Simulation summary

Task: estimate the TASK result for a Se_{Ga}^{×} center (site 3 of 3) in monoclinic In5Ga3TeSe7 (space group Pm, monoclinic) (supercell of 32 atoms).
Answer: net magnetic moment of the simulation cell (spin only) 1 μB and largest atomic spin magnetic moment 0.401 μB

Task: estimate the r²SCAN result for a Bi_{Sb} center in hexagonal Zr3Ti3GaSb2 (space group P-62m, hexagonal) (substitution level 1/6).
Answer: lattice constant a 7.266 Å, lattice parameter c 3.947 Å, avg. dopant–NN distance (9 neighbors) 2.965 Å and relative change in volume per atom 0.678 %

Task: estimate the MACE-MPA-0 (machine-learned potential) result for an orthorhombic Pt4Pd3(010) slab (space group Immm, orthorhombic) (slab thickness = 7.8 Å).
Answer: surface energy 1.84 J/m²

Task: estimate the WC result for a rhombohedral Sr2CuGa(11-20) slab (space group R3m, rhombohedral) (slab thickness = 8.7 Å) (remark: doubtful: it includes the strain energy of another functional's geometry).
Answer: surface energy 0.80 J/m²

Q: What does SevenNet-0 (machine-learned potential) give for rhombohedral LaRh2CoGa4 (space group R-3m, rhombohedral)?
A: The second-order elastic constant C44 is 27.85 GPa, the Poisson's ratio (Voigt–Reuss–Hill average) is 0.379, the isotropic aggregate VP is 4.200 km/s, the S-wave velocity of the polycrystalline material is 1.851 km/s and the Debye temperature ΘD from the average sound velocity is 241.8 K.

Task: estimate the r²SCAN result for the (100) surface of HfRuPdGa (space group I-4m2) (8.4 Å film).
Answer: surface energy 2.05 J/m²

Q: What does HSE give for a Cr_{Ni} center in wolframite-type nickel(II) molybdate (space group P2/c, monoclinic) (substitution level 1/4) (remark: not the ground state; doubtful: it includes the strain energy of another functional's geometry)?
A: The ΔE_sub is -1.15 eV.

Task: estimate the rVV10 result for MnSe (space group P4/nmm) (remark: doubtful: it relaxed to a cell whose proportions differ from the given one's by over 8%).
Answer: density of states N(E) averaged over approximately EF ± 0.4 eV 0.154 states/eV per atom and largest atomic spin magnetic moment 3.643 μB

Q: What does r²SCAN give for a tetragonal Pd2Au2Bi(100) slab (space group P4/mbm, tetragonal) (slab thickness = 3.6 Å)?
A: The ⟨dNN⟩ is 2.755 Å, the distance between the top and bottom atomic planes of the slab is 2.184 Å and the minimum interatomic distance is 2.693 Å.

Q: What does GGA-PBEsol give for a Ga_{Fe} center in ε-elemental iron (substitution level 1/36) (remark: doubtful: it relaxed to a cell whose proportions differ from the given one's by over 8%)?
A: The ΔE_sub is 0.02 eV.

Task: estimate the r²SCAN+D4 result for a tetragonal Rb2HgO2(110) slab (space group I4/mmm, tetragonal) (slab thickness = 8.7 Å).
Answer: electron affinity (EA) 1.38 eV

Task: estimate the HSE result for monoclinic W3MoS4Te4 (space group Cm, monoclinic).
Answer: CBM effective mass 0.84 m_0

Task: estimate the r²SCAN result for CsCuTiSe3 (space group P21/m).
Answer: mean atomic volume 26.1 Å^3/atom

Task: estimate the r²SCAN result for a rhombohedral BaPd2Ga(11-20) slab (space group R-3m, rhombohedral) (slab thickness = 13.1 Å).
Answer: ⟨dNN⟩ 2.734 Å, distance between the top and bottom atomic planes of the slab 11.57 Å and minimum interatomic distance 2.536 Å

Q: What does vdW-DF2 give for an Al_{Si} center (10-fold site) in orthorhombic moly disilicide (MoSi2) (space group Pnma, orthorhombic) (substitution level 1/16)?
A: The density of states N(E) averaged over approximately EF ± 0.4 eV is 0.205 states/eV per atom.

Q: What does r²SCAN give for a Va_{Br}^{×} center (next to 3 Ca) in a sheet of Ca2MnBr6 (supercell of 27 atoms) (remark: doubtful)?
A: The ionisation energy is 3.24 eV.

Task: estimate the HSE result for LaYO2Te (space group I4mm).
Answer: second-order elastic constant C44 13.79 GPa, Poisson's ratio (Voigt–Reuss–Hill average) 0.315, isotropic aggregate VP 4.424 km/s, S-wave velocity of the polycrystalline material 2.298 km/s and Debye temperature ΘD from the average sound velocity 279.0 K

Task: estimate the HISS result for monoclinic Tl2Cu2ZrS4 (space group C2/m, monoclinic).
Answer: calculated max. energy gap near EF 1.381 eV and calculated E_gap (HOMO-LUMO) 1.381 eV

Q: What does SevenNet-0 (machine-learned potential) give for a hexagonal SrNi3Ge2(10-10) slab (space group P63/mmc, hexagonal) (slab thickness = 3.5 Å)?
A: The surface energy is 1.41 J/m².

Q: What does HSE06+D3(BJ) give for an As_{Se} center (site 3 of 3) in rhombohedral ordered MoSe1.75S0.25 (space group R3m, rhombohedral) (substitution level 1/14)?
A: The calculated max. energy gap near EF is 0.468 eV and the calculated E_gap (HOMO-LUMO) is 0.000 eV.

Task: estimate the HSE result for a H_{i}^{×} center in monoclinic Sr3Ag2In9 (space group C2/m, monoclinic) (pure-element reservoirs, 28-atom supercell) (remark: doubtful: it includes the strain energy of another functional's geometry).
Answer: defect formation enthalpy ΔHf 0.46 eV

Q: What does r²SCAN give for a neutral Ta vacancy (next to 4 Mo, 4 Ta and 6 W) in Ta2W3Mo3 (space group Pmm2) (32-atom cell, from the pure elements)?
A: The defect formation enthalpy ΔHf is 4.48 eV.

Task: estimate the r²SCAN result for a Va_{Sb}^{×} center in a sheet of InSbSe3 (pure-element reservoirs, 20-atom supercell).
Answer: defect formation enthalpy ΔHf 2.20 eV

Q: What does r²SCAN give for the (100) surface of Pt5Sn (space group Cmmm) (10.0 Å film)?
A: The work function is 5.24 eV.

Task: estimate the PET-MAD-S 1.6 (machine-learned potential) result for the (001) surface of Au3CuIn (space group P21/c) (16.6 Å film).
Answer: surface energy 0.86 J/m²

Task: estimate the SCAN+rVV10 result for monoclinic antimony(V) selenide (Sb2Se5) (space group C2/m, monoclinic).
Answer: mean atomic volume 32.9 Å^3/atom

Task: estimate the GGA-PBEsol result for rutile ruthenium oxide.
Answer: density of states N(E) averaged over approximately EF ± 0.4 eV 0.696 states/eV per atom

Task: estimate the MS0 result for orthorhombic Ag5In2Sn (space group Pmmm, orthorhombic).
Answer: density of states N(E) averaged over approximately EF ± 0.4 eV 0.325 states/eV per atom

Q: What does r²SCAN+SOC give for a hexagonal Zr6PdTe2(10-10) slab (space group P-62m, hexagonal) (slab thickness = 6.7 Å)?
A: The work function is 3.67 eV.

Task: estimate the GGA-PBEsol result for tetragonal Sr2AlBiO6 (space group I4/m, tetragonal).
Answer: CBM effective mass 0.37 m_0

Task: estimate the HISS result for a (001) film of ZrTa8Nb2 (~7 Å thick, indexed on the ordered crystal's axes, outermost Ta replaced by W).
Answer: work function 3.86 eV

Q: What does r²SCAN+D3(BJ) give for a sheet of SnHgSe2 (space group R3m) (2 layers)?
A: The ⟨dNN⟩ is 2.677 Å, the vertical distance between the top and bottom atoms is 13.01 Å and the average interlayer spacing is 7.961 Å.